Calculated properties

Within PBE0, cubic Sc₂O₃ is found to have an elastic modulus C33 of 293 GPa, an elastic modulus C44 of 94.9 GPa and an elastic modulus C66 of 94.9 GPa.

SnTi₂C MAX phase (P6₃/mmc) was studied in BEEF-vdW, where its elastic modulus C33 equals 257 GPa, its elastic modulus C44 equals 95.5 GPa and its elastic modulus C66 equals 88.9 GPa.